Simulation summary

Substitutional Au paired with vanadium in an interstitial position in Si (charge +2, spin 1, about C2v symmetry, nucleus: Si with 4 Si at 2.35 to 2.36 Å, 4.8 Å from the atom with the most spin, mean of 2 alike) was studied in DD-PBE0 on HSE06 geometries (remark: the isotropic part lacks core polarization), where its ²⁹Si isotropic hyperfine coupling constant equals -9.41 MHz and its anisotropic ²⁹Si hyperfine constant b (A∥ = a + 2b) equals 0.58 MHz.
Within PBEsol on HSE06 geometries, Ga on Si's site next to a vacancy of C in 4H-SiC (P63mc) (4H polytype, charge 0, spin 1/2, on the hexagonal site of Si and the quasi-cubic site of C, about Cs symmetry, nucleus: Si with 3 C at 1.87 to 1.89 Å, with the most spin) (remark: the isotropic part lacks core polarization) is found to have a ²⁹Si isotropic hyperfine coupling constant of -345 MHz and an anisotropic ²⁹Si hyperfine constant b (A∥ = a + 2b) of -40.2 MHz.